Computed values

crystal & system & method & remark & result \\
\hline
oxygen vacancy near the a-La$_2$O$_3$/a-HfO$_2$ interface & a-La$_2$O$_3$ side, 5.8 Å from interface 2, site with 4 La nearest neighbors & DFT-HSE06 & one site in one model; includes a wider rearrangement of the stack; not converged with the cell's size; a lower structure may be missing; this method missed its lab check; includes rebonding & vertical trap level E$_T$ − E$_V$(a-La$_2$O$_3$) for charge +2 → +1 4.32 eV; reorganization energy in the final charge state, q = +2 → +1 0.99 eV; vertical trap level E$_T$ − E$_V$(a-La$_2$O$_3$) for charge +1 → +2 2.31 eV; reorganization energy in the final charge state, q = +1 → +2 1.03 eV; mass-weighted structural difference between the equilibrium geometries in charge states +2 and +1 10.6 amu^½ Å \\
oxygen vacancy near the a-La$_2$O$_3$/a-SiO$_2$ interface & a-La$_2$O$_3$ side, 2.4 Å from interface 1, site with 3 La nearest neighbors & DFT-HSE06 & one site in one model; the glass itself may hold the carrier; a lower electronic state wasn't relaxed; not converged with the cell's size; a broken-symmetry spin state; this method missed its lab check; includes rebonding & vertical trap level E$_T$ − E$_V$(a-La$_2$O$_3$) for charge -2 → -1 4.01 eV; reorganization energy in the final charge state, q = -2 → -1 0.65 eV; mass-weighted structural difference between the equilibrium geometries in charge states -1 and -2 5.0 amu^½ Å \\